First-principles data

adsorbate-free Ru(0001), Ru atom (in C10H9Ru; bonded to 8 C, and to 3 Ru of the surface) of reacted RuCp2 (split into C10H9Ru (on Ru) and H (on Ru)), coverage 0.99 per nm²; r2SCAN+rVV10 (remark: other products may be lower); shortest bond length Ru-C: 2.09 Å; longest bond length Ru-C: 2.29 Å; shortest bond length Ru-Ru (to the surface): 2.77 Å; longest bond length Ru-Ru (to the surface): 2.84 Å; height above the adsorbate-free surface's top heavy atom: 2.4 Å
α-cristobalite SiO2(101) with 4.9 single silanols per nm², Ru atom (in a molecule with no bond to the surface; bonded to 10 C) of intact adsorbed (benzene)(1,3-cyclohexadiene)ruthenium, coverage 0.61 per nm²; r2SCAN+rVV10; shortest bond length Ru-C: 2.13 Å; longest bond length Ru-C: 2.26 Å; height above the adsorbate-free surface's top heavy atom: 2.4 Å